| formula | space group | case | method | calculated E_gap [eV] |
|---|---|---|---|---|
| VTiBaSrO6 | F-43m | keeping the SrBaZrVO6 lattice | r2SCAN | 0.0 |